Calculated properties

## defect of charge +2 in silicon comprising 2 added O, 1 added S and 1 missing Si (geometry 280280)
r2SCAN results
energy difference ΔE with respect to the starting configuration: -0.79 eV